Simulation summary

TiSiO$_4$ (titanium orthosilicate) [Pmma] by GGA-PBE → Voigt–Reuss–Hill shear modulus 26.35 GPa, Young's modulus (Voigt–Reuss–Hill average) 73.33 GPa, Poisson's ratio (Voigt–Reuss–Hill average) 0.391, aggregate compressional wave velocity V$_P$ 8.899 km s⁻¹, aggregate shear-wave velocity V$_S$ 3.761 km s⁻¹
diamond cubic silicon [Fd$\bar{3}$m] by revTPSS → Voigt–Reuss–Hill shear modulus 62.04 GPa, Young's modulus (Voigt–Reuss–Hill average) 152.6 GPa, C$_{11}$ 156.7 GPa, C$_{12}$ 62.64 GPa, C$_{44}$ 74.67 GPa; vs expt.: shear modulus = 68.1 GPa (Voigt average of single-crystal constants), Young's modulus = 160 GPa (diamond), C11 = 165.8 GPa (diamond cubic, single crystal, 298 K, p-type, 410 ohm cm), C12 = 63.93 GPa (diamond, 298 K, p-type, 410 ohm cm, ultrasound), C44 = 79.2 GPa (diamond, single crystal)
L12 Ag$_3$Au [Pm$\bar{3}$m] by SevenNet-l3i5 (machine-learned potential) → Voigt–Reuss–Hill shear modulus 21.93 GPa, Young's modulus (Voigt–Reuss–Hill average) 61.49 GPa, C$_{11}$ 125.2 GPa, C$_{12}$ 94.58 GPa, C$_{44}$ 27.91 GPa, Poisson's ratio (Voigt–Reuss–Hill average) 0.402
calcium cobalt nickel phosphide (CaCoNiP$_2$) [I$\bar{4}$m2] by MACE-MPA-0 (machine-learned potential) → Voigt–Reuss–Hill shear modulus 66.91 GPa, Young's modulus (Voigt–Reuss–Hill average) 163.8 GPa, C$_{11}$ 231.7 GPa, C$_{12}$ 41.25 GPa, C$_{13}$ 58.67 GPa, C$_{33}$ 131.3 GPa